Computed values

Calculations on hole transport in Bi2Sb2S3 (space group #166) with HSE06+SOC yield a thermopower at 900 K for a doping level of 1e+18 cm⁻³ of -32 μV K⁻¹, a thermopower at 900 K for a doping level of 1e+19 cm⁻³ of 2 μV K⁻¹, a thermopower at 900 K for a doping level of 1e+20 cm⁻³ of 161 μV K⁻¹ and a thermopower at 900 K for a doping level of 1e+21 cm⁻³ of 64 μV K⁻¹.

Calculations on SmIrIn2 (space group #63) with DFT (r2SCAN) yield a relative increase in electrical resistivity with temperature at 300 K of 0.34 % per K, a specific electrical resistance at 77 K of 7.3 μΩ-cm, a resistivity of a 8 nm nanowire along the most favorable of the three axes at 300 K of 43 μΩ-cm, a current-weighted electron mean free path at 300 K of 4.8 nm, a Drude scattering time τ at 300 K of 8.3 fs and a κ_el at 300 K from the Wiedemann–Franz relation of 21 W m-1 K-1.

Calculations on AgZn2AlO4 (space group I-42m) with DFT (r2SCAN) yield a one-dimensional rms displacement of Ag atoms at 0 K of 0.049 Å, a one-dimensional rms displacement of Zn atoms at 0 K of 0.044 Å, a one-dimensional rms displacement of Al atoms at 0 K of 0.045 Å and a one-dimensional rms displacement of O atoms at 0 K of 0.055 Å.

With HSE06+SOC, we obtain for CdSe (space group Fm-3m) an intrinsic conductivity normalised by the relaxation time τ at 300 K of 0.026 ×10¹⁸ per Ω m s, an intrinsic conductivity normalised by the relaxation time τ at 600 K of 1.2 ×10¹⁸ per Ω m s and an intrinsic conductivity normalised by the relaxation time τ at 900 K of 5.3 ×10¹⁸ per Ω m s.